At the r2SCAN+U level, rhombohedral Ba₂Mn(BO₃)₂ (space group R3̄m) shows a specific heat capacity at constant volume cV (T = 298 K) of 0.432 kJ/(kg K).

At the r2SCAN level, tetragonal BaCdPF (space group P4/nmm) shows a specific heat capacity at constant volume cV (T = 298 K) of 0.314 kJ/(kg K).

At the r2SCAN level, orthorhombic Ag₃SbS₄ (space group Pmn2₁) shows a specific heat capacity at constant volume cV (T = 298 K) of 0.325 kJ/(kg K).

According to r2SCAN, BaBiAlO4 (space group P21/m) has a specific heat capacity at constant volume cV (T = 298 K) of 0.312 kJ/(kg K).

According to r2SCAN+rVV10, VCl5 (space group P-1) has a specific heat capacity at constant volume cV (T = 298 K) of 0.596 kJ/(kg K).

According to r2SCAN+rVV10, rhombohedral CsLaS₂ (space group R3̄m) has a specific heat capacity at constant volume cV (T = 298 K) of 0.284 kJ/(kg K).

According to r2SCAN+rVV10, orthorhombic LiSb₂F₇ (space group Pnma) has a specific heat capacity at constant volume cV (T = 298 K) of 0.554 kJ/(kg K).

At the r2SCAN level, Li2WO3(TeO3) (space group P21/c) shows a specific heat capacity at constant volume cV (T = 298 K) of 0.441 kJ/(kg K).